Simulation summary

AgBSe<sub>2</sub> in Cc, monoclinic, external pressure of 4 GPa
functional: DFT-r2SCAN
remark: doubtful: this method may have relaxed the cell to another structure than the given one
static ε<sub>r</sub>: 9.8

rock salt cadmium monosulfide, ε<sub>biax</sub> = -1% in the (001) plane
functional: evGW@r²SCAN
computed E<sub>gap</sub>: 1.28 eV
lab value: unstrained CdS (greenockite, P63mc): band gap 2.4 eV